## Zr$_2$Ga$_2$Al (P4/mbm, tetragonal)
r2SCAN results
mean atoms-in-molecules (AIM) basin volume for Zr: 16.0 Å³
mean atoms-in-molecules (AIM) basin volume for Ga: 22.6 Å³
mean atoms-in-molecules (AIM) basin volume for Al: 14.2 Å³

## Pd3Pt3In2 (Pmmm)
r2SCAN results
mean atoms-in-molecules (AIM) basin volume for Pd: 15.6 Å³
mean atoms-in-molecules (AIM) basin volume for Pt: 18.2 Å³
mean atoms-in-molecules (AIM) basin volume for In: 13.6 Å³

## Nb$_3$AlB$_4$ (Pmmm, orthorhombic)
r2SCAN results
mean atoms-in-molecules (AIM) basin volume for Nb: 13.2 Å³
mean atoms-in-molecules (AIM) basin volume for Al: 11.0 Å³
mean atoms-in-molecules (AIM) basin volume for B: 9.3 Å³

## Sc2CuZn (P4/mmm)
r2SCAN results
mean atoms-in-molecules (AIM) basin volume for Sc: 11.9 Å³
mean atoms-in-molecules (AIM) basin volume for Cu: 23.1 Å³
mean atoms-in-molecules (AIM) basin volume for Zn: 24.0 Å³

## YPtZn$_3$ (Cmcm, orthorhombic)
r2SCAN results
mean atoms-in-molecules (AIM) basin volume for Y: 15.5 Å³
mean atoms-in-molecules (AIM) basin volume for Pt: 26.3 Å³
mean atoms-in-molecules (AIM) basin volume for Zn: 16.0 Å³

## W$_3$Rh$_5$ (Cmmm, orthorhombic)
r2SCAN results
mean atoms-in-molecules (AIM) basin volume for W: 13.7 Å³
mean atoms-in-molecules (AIM) basin volume for Rh: 14.8 Å³

## CsNa$_4$Ag$_3$F$_{12}$ (Im-3, cubic)
r2SCAN results
mean atoms-in-molecules (AIM) basin volume for Cs: 30.2 Å³
mean atoms-in-molecules (AIM) basin volume for Na: 7.8 Å³
mean atoms-in-molecules (AIM) basin volume for Ag: 16.4 Å³
mean atoms-in-molecules (AIM) basin volume for F: 15.0 Å³

## HfZrZn (Fmmm, orthorhombic)
r2SCAN results
mean atoms-in-molecules (AIM) basin volume for Hf: 20.9 Å³
mean atoms-in-molecules (AIM) basin volume for Zr: 18.6 Å³
mean atoms-in-molecules (AIM) basin volume for Zn: 19.4 Å³

## Ta2Ni2Ru (P4/mbm)
r2SCAN results
mean atoms-in-molecules (AIM) basin volume for Ta: 13.0 Å³
mean atoms-in-molecules (AIM) basin volume for Ni: 13.0 Å³
mean atoms-in-molecules (AIM) basin volume for Ru: 18.0 Å³

## Ba2AlCrTe5 (Cmc21)
r2SCAN+rVV10 results
mean atoms-in-molecules (AIM) basin volume for Ba: 28.2 Å³
mean atoms-in-molecules (AIM) basin volume for Al: 8.4 Å³
mean atoms-in-molecules (AIM) basin volume for Cr: 13.4 Å³
mean atoms-in-molecules (AIM) basin volume for Te: 44.4 Å³

## Rb$_3$PbNp$_2$O$_9$ (P-3m1, trigonal)
r2SCAN+U results
mean atoms-in-molecules (AIM) basin volume for Rb: 22.2 Å³
mean atoms-in-molecules (AIM) basin volume for Pb: 16.6 Å³
mean atoms-in-molecules (AIM) basin volume for Np: 14.1 Å³
mean atoms-in-molecules (AIM) basin volume for O: 14.4 Å³

## Ca$_6$As$_2$PS (P2$_1$/c, monoclinic)
r2SCAN+rVV10 results
mean atoms-in-molecules (AIM) basin volume for Ca: 15.9 Å³
mean atoms-in-molecules (AIM) basin volume for As: 49.9 Å³
mean atoms-in-molecules (AIM) basin volume for P: 41.4 Å³
mean atoms-in-molecules (AIM) basin volume for S: 35.8 Å³

## La$_6$ReO$_{12}$ (R-3, rhombohedral)
r2SCAN results
mean atoms-in-molecules (AIM) basin volume for La: 18.9 Å³
mean atoms-in-molecules (AIM) basin volume for Re: 10.0 Å³
mean atoms-in-molecules (AIM) basin volume for O: 15.0 Å³

## CaB$_6$ (Pm-3m, cubic)
r2SCAN results
mean atoms-in-molecules (AIM) basin volume for Ca: 13.1 Å³
mean atoms-in-molecules (AIM) basin volume for B: 9.6 Å³

## C$_{18}$H$_{14}$Te (C2/c, monoclinic)
r2SCAN+rVV10 results
mean atoms-in-molecules (AIM) basin volume for C: 11.8 Å³
mean atoms-in-molecules (AIM) basin volume for H: 6.4 Å³
mean atoms-in-molecules (AIM) basin volume for Te: 36.6 Å³

## Nb5Sn (Cmmm)
r2SCAN results
mean atoms-in-molecules (AIM) basin volume for Nb: 17.7 Å³
mean atoms-in-molecules (AIM) basin volume for Sn: 22.6 Å³